DFT results

CeIr2Ge2 in P4/nmm by PBE -> net magnetic moment μ 0.00 Bohr magnetons per atom
GaCsSe$_{2}$-mC16 by r²SCAN+rVV10 -> net magnetic moment μ 0.00 Bohr magnetons per atom
Sn$_{2}$CsI$_{5}$ in I4/mcm, tetragonal by r²SCAN+rVV10 -> net magnetic moment μ 0.00 Bohr magnetons per atom
PtScAs in F-43m, cubic by r2SCAN -> net magnetic moment μ 0.00 Bohr magnetons per atom
Sr3Ge2O4Se3 in R3m by r²SCAN+rVV10 -> net magnetic moment μ 0.00 Bohr magnetons per atom
BeTiSi in P6$_{3}$/mmc, hexagonal by r2SCAN -> net magnetic moment μ 0.00 Bohr magnetons per atom
Ca4Ag4Al in I4/mmm by r2SCAN -> net magnetic moment μ 0.00 Bohr magnetons per atom
GdRbF$_{4}$ in P-6, hexagonal by PBE -> net magnetic moment μ 1.17 Bohr magnetons per atom
Ni2CoO4 in Pmma by r²SCAN+U -> net magnetic moment μ 0.00 Bohr magnetons per atom
Ni$_{2}$NbZr in Pmma, orthorhombic by r2SCAN -> net magnetic moment μ 0.20 Bohr magnetons per atom
MnAs (manganese arsenide) in P6/mmm, hexagonal by r2SCAN -> net magnetic moment μ 0.49 Bohr magnetons per atom [experiment: MnAs (phase not stated): saturation moment per atom = 1.7 μB (saturation moment at 0 K)]
VO(PO$_{4}$) (vanadyl phosphate) in P4/nmm, tetragonal by r²SCAN+rVV10 -> net magnetic moment μ 0.00 Bohr magnetons per atom
InRbH$_{2}$ in I4/m, tetragonal by r2SCAN -> net magnetic moment μ 0.00 Bohr magnetons per atom
layered lithium chromium oxide by r²SCAN+rVV10 -> net magnetic moment μ 0.00 Bohr magnetons per atom
MoTiH$_{4}$ in R-3m, rhombohedral by r2SCAN -> net magnetic moment μ 0.00 Bohr magnetons per atom
ReFeMn$_{2}$O$_{8}$ in P2, monoclinic by r²SCAN+U -> net magnetic moment μ 0.25 Bohr magnetons per atom